Compound; measured; Method; Remark; Result
Ni(111)/polar orthorhombic hafnia-structured ZrO₂(110) interface; Ni on ZrO2: work of adhesion = 0.9 J/m² (liquid metal); r2SCAN+rVV10; this method failed a lab check: a work of adhesion's change between two substrates; "work of interfacial separation per unit area 1.83 J/m²; work of adhesion (capped at twice the metal surface energy) 1.83 J/m²; Young contact angle θY 105 deg"
CoSi₂(110) [Fm3̄m] on top of Lu₂O₃(110) [Ia3̄]; -; r2SCAN+rVV10; this method failed a lab check: work of separation; interface separation energy 1.57 J/m²
C2/c SrGeO3(11-1) on I4/mmm Bi2O2Te(112); -; r2SCAN+rVV10; -; "interface separation energy 0.60 J/m²; shortest interfacial contact distance 2.28 Å; interfacial dipole -0.12 eV"
TiSi₂(001) [Fddd] on top of Hf(0001) [P6₃/mmc]; -; r2SCAN+rVV10; -; "interface separation energy 4.03 J/m²; shortest interfacial contact distance 2.54 Å; work function difference (film minus the substrate) -0.98 eV"
P4/nmm WO3(001) on Fm-3m NaI(100); -; r2SCAN+rVV10; -; "interface separation energy 0.19 J/m²; shortest interfacial contact distance 2.40 Å; interfacial dipole 0.76 eV"
Co₂Si(001) [Pnma] on top of Pd(111) [Fm3̄m]; -; r2SCAN+rVV10; -; "interface separation energy 4.23 J/m²; shortest interfacial contact distance 2.36 Å; work function difference (film minus the substrate) -0.53 eV"
ZnSnP₂(100) [I4̄2d] on top of Sr₂TiO₄(001) [I4/mmm]; -; r2SCAN+rVV10; -; "interface separation energy 0.34 J/m²; shortest interfacial contact distance 1.66 Å; interfacial dipole 3.23 eV"
Rh(111)/baddeleyite-structured ZrO₂(111) interface; -; r2SCAN+rVV10; this method failed a lab check: a work of adhesion's change between two substrates; "work of interfacial separation per unit area 1.47 J/m²; work of adhesion (capped at twice the metal surface energy) 1.47 J/m²; Young contact angle θY 117 deg"
Fm-3m InTe(111) on P63/mmc MoS2(0001); -; r2SCAN+rVV10; this method failed a lab check: work of separation; interface separation energy 0.33 J/m²
LaZn(100) [Pm3̄m] on top of Bi₂TeO₆(010) [Cmce]; -; r2SCAN+rVV10; this method failed a lab check: work of separation; interface separation energy 3.54 J/m²
Sr₄As₂O(101) [I4/mmm] on top of ZnSnF₆(011̄2) [R3̄]; -; r2SCAN+rVV10; -; "interface separation energy 1.54 J/m²; shortest interfacial contact distance 2.37 Å; interfacial dipole -3.06 eV"
HfS₂(0001) [P3̄m1] on top of GdInO₃(112̄0) [P6₃cm]; -; r2SCAN+rVV10; -; "interface separation energy 0.36 J/m²; shortest interfacial contact distance 2.74 Å; interfacial dipole -0.39 eV"
P63mc CdS(10-10) on P63mc CdSe(10-10); -; r2SCAN+rVV10; -; "interface separation energy 0.93 J/m²; shortest interfacial contact distance 2.55 Å; interfacial dipole -0.12 eV"
P-3m1 Ag2F(10-10) on P63/mmc InSe(0001); -; r2SCAN+rVV10; this method failed a lab check: work of separation; interface separation energy 0.52 J/m²
Immm K2PtS2(001) on F-43m SiC(100); -; r2SCAN+rVV10; -; "interface separation energy 1.00 J/m²; shortest interfacial contact distance 2.78 Å"
Cu₂CdSiS₄(010) [Pmn2₁] on top of GdNbO₄(110) [C2/c]; -; r2SCAN+rVV10; -; "interface separation energy 0.67 J/m²; shortest interfacial contact distance 1.99 Å; interfacial dipole 1.60 eV"
CsF(100) [Fm3̄m] on top of Sr₃Sn₂O₇(100) [Cmcm]; -; r2SCAN+rVV10; -; "interface separation energy 0.91 J/m²; shortest interfacial contact distance 2.51 Å; interfacial dipole -1.33 eV"
Ta₂C(0001) [P3̄m1] on top of LuIr₂(111) [Fd3̄m]; -; r2SCAN+rVV10; -; "interface separation energy 5.76 J/m²; shortest interfacial contact distance 2.67 Å; work function difference (film minus the substrate) -0.44 eV"
Ba₂PdF₆(100) [Cmce] on top of Ba₂SnO₄(001) [I4/mmm]; -; r2SCAN+rVV10; -; "interface separation energy 1.02 J/m²; shortest interfacial contact distance 2.50 Å; interfacial dipole 1.54 eV"
P-6m2 MoP(10-10) on F-43m AlAs(110); -; r2SCAN+rVV10; this method failed a lab check: work of separation; interface separation energy 1.14 J/m²
SrRuO₃(101) [Pnma] on top of BN(100) [F4̄3m]; -; r2SCAN+rVV10; this method failed a lab check: work of separation; interface separation energy 3.70 J/m²
BeO(0001)A [P6₃mc] on top of La₂Pd₂O₅(110) [P4₂/m]; -; r2SCAN+rVV10; -; "interface separation energy 1.60 J/m²; shortest interfacial contact distance 1.64 Å; interfacial dipole 1.59 eV"
YSi₂(101̄1) [P6/mmm] on top of BPO₄(100) [I4̄]; -; r2SCAN+rVV10; this method failed a lab check: work of separation; interface separation energy 0.26 J/m²
P-3m1 Sb2Te(0001) on R3m GeTe(11-20); -; r2SCAN+rVV10; this method failed a lab check: work of separation; interface separation energy 0.33 J/m²
PbTiO₃(100) [P4mm] on top of YSF(101̄0) [P6₃/mmc]; -; r2SCAN+rVV10; -; "interface separation energy 0.66 J/m²; shortest interfacial contact distance 2.19 Å; interfacial dipole 0.03 eV"
TiW(110) [Fd3̄m] [bcc (110)] on top of BaZnF₄(110) [Cmc2₁]; -; r2SCAN+rVV10; this method failed a lab check: work of separation; interface separation energy 1.80 J/m²
Ti₃AlN(100) [Pm3̄m] on top of Be(0001) [P6₃/mmc]; -; r2SCAN+rVV10; -; "interface separation energy 3.21 J/m²; shortest interfacial contact distance 2.38 Å; work function difference (film minus the substrate) -1.22 eV"
Fd-3m LaMg2(110) on F-43m AlSb(110); -; r2SCAN+rVV10; this method failed a lab check: work of separation; interface separation energy 1.71 J/m²
BaZrO₃(100) [Pm3̄m] on top of TiS₂(0001) [P3̄m1]; -; r2SCAN+rVV10; -; "interface separation energy 0.56 J/m²; shortest interfacial contact distance 2.86 Å; interfacial dipole -0.70 eV"
I4/mcm Ir3Si(101) on Pm-3m Sc3InN(111); -; r2SCAN+rVV10; -; "interface separation energy 4.84 J/m²; shortest interfacial contact distance 2.49 Å; work function difference (film minus the substrate) 1.09 eV"
V₂GaC(0001) [P6₃/mmc] on top of RbLuSe₂(101̄4) [R3̄m]; -; r2SCAN+rVV10; this method failed a lab check: work of separation; interface separation energy 1.47 J/m²
LaSe(100) [Fm3̄m] on top of RbLuSe₂(0001) [R3̄m]; -; r2SCAN+rVV10; this method failed a lab check: work of separation; interface separation energy 0.19 J/m²